Calculated properties

DFT-r2SCAN gives a neutral N vacancy (V_{N}) in Be₄ThN₄ (space group Cmmm, No. 65) (N-rich chemical potentials) a formation energy of 3.72 eV.

DFT-r2SCAN predicts that Sc4TiGe3 (space group P-31m) has a largest atomic moment of 1.00 μB, a magnetisation of 0.00 T, a size of the spin polarisation at Fermi level of 0.00 % and a lead of parallel spins over the best other order of -4 meV per magnetic atom.